| formula | functional | remark | result | experiment |
|---|---|---|---|---|
| BaMg2P2(0001) covered by hexagonal Co(0001), lattice match 2 | r²SCAN+rVV10 with HSE06 band edges | this method failed a lab check: a barrier's change between two metals on one substrate | electron Schottky barrier 0.0446 eV; hole Schottky barrier 1.71 eV | - |
| c-BN(110) covered by Au(111) | r²SCAN+rVV10 with HSE06 band edges | this method failed a lab check: a barrier's change between two metals on one substrate | electron Schottky barrier 2.21 eV; hole Schottky barrier 3.58 eV | Au on BN: Schottky barrier for holes = 3.1 eV (300 K, p-type, chemically etched surface, C-V) |
| P-4m2 CdZnTe2(100) [zincblende (110)] on Fd-3m MgSc2S4(110) | r²SCAN+rVV10 | - | work per unit area to separate the interface into two free surfaces 0.541 J m⁻²; minimum atom–atom distance between film and substrate 2.52 Å; interface dipole barrier 0.922 eV | - |
| Re3Cr deposited on amorphous Al2O3 | r²SCAN with HSE06 band edges | a learned potential made the glass; doubtful | hole Schottky barrier 4.08 eV | - |
| P3121 BaZnO2(01-12) on F-43m LiAlSi(110) | r²SCAN+rVV10 with HSE06 band edges | - | valence-band edge of BaZnO2 above that of LiAlSi -2.90 eV; conduction-band edge of BaZnO2 above that of LiAlSi 0.614 eV | - |
| Sb(0001)/BaO-terminated BaTiO3(001) interface | r²SCAN+rVV10 with HSE06 band edges | - | electron Schottky barrier 2.40 eV | - |
| film of NiGe on Ge(110) | r²SCAN with HSE06 band edges | - | electron Schottky barrier 0.566 eV; hole Schottky barrier 0.0869 eV | NiGe on Ge: Schottky barrier for electrons = 0.5 eV (single crystal, (100) face, n-type, apparent barrier, ideality factor 1.49, I-V), Schottky barrier for holes = 0.1 eV (film, 298 K, no sulfur segregation, approximate, I-V thermionic emission) |
| Co2Si(101)/Li2Se(111) | r²SCAN+rVV10 | - | minimum atom–atom distance between film and substrate 2.41 Å; interface dipole barrier 2.65 eV | - |
| Ta(110)/TaB(010) | r²SCAN+rVV10 | - | work per unit area to separate the interface into two free surfaces 5.60 J m⁻²; minimum atom–atom distance between film and substrate 2.15 Å; contact potential V_c 0.0582 eV | - |
| SrO2(001)/Sm2O2S(0001) | r²SCAN+rVV10 | - | work per unit area to separate the interface into two free surfaces 0.780 J m⁻²; minimum atom–atom distance between film and substrate 2.57 Å; interface dipole barrier -0.444 eV | - |
| Bi4Si3O12(100)/BaNiF6(10-10) | r²SCAN+rVV10 with HSE06 band edges | - | valence-band edge of Bi4Si3O12 above that of BaNiF6 2.99 eV; conduction-band edge of Bi4Si3O12 above that of BaNiF6 3.85 eV | - |
| P-31m BaSb2O6(10-11) on C2/c Ta2O5(100) | r²SCAN+rVV10 | - | work per unit area to separate the interface into two free surfaces 1.26 J m⁻²; minimum atom–atom distance between film and substrate 2.01 Å; interface dipole barrier -0.897 eV | - |